Computed values

formula; symmetry; system; theory; result
alpha-Al2O3; R-3c, no. 167; Mg in an interstitial position, charge +2; PBEsol; "d_Mg–O (6 nearest O) 1.95 Å; longitudinal force constant Φ_L(Mg–O) for the 6 O atoms nearest to Mg 6.1 eV/Å²; d_Mg–Al (2 nearest Al) 2.29 Å; longitudinal force constant Φ_L(Mg–Al) for the 2 Al atoms nearest to Mg 10.5 eV/Å²"
monoclinic ZrO2; -; Mg at the Zr position, charge -2; r²SCAN; "Mg–O distance (7th nearest O atom) 2.51 Å; Mg–O stretching force constant for the 7th nearest O atom -1.7 eV/Å²"
cassiterite (SnO2); -; Mg at the Sn position, charge -2; HSE06; "d_Mg–O (2 nearest O) 2.08 Å; longitudinal force constant Φ_L(Mg–O) for the 2 O atoms nearest to Mg 2.1 eV/Å²; distance from Mg to each of its 3rd to 6th closest O neighbors 2.10 Å; Mg–O stretching force constant for the 3rd to 6th nearest O atoms 1.7 eV/Å²"
beta-Ga2O3; -; Mg at the Ga position, octahedral Ga site, charge -1; HSE06; "distance between Mg and its nearest O neighbour 2.00 Å; Mg–O stretching force constant for the nearest O atom 4.4 eV/Å²; Mg–O distance (2nd to 3rd nearest O atoms) 2.02 Å; radial force constant k_r between Mg and each of the 2nd to 3rd closest neighbouring O atoms 3.8 eV/Å²; Mg–O distance (4th nearest O atom) 2.08 Å; Mg–O stretching force constant for the 4th nearest O atom 2.2 eV/Å²"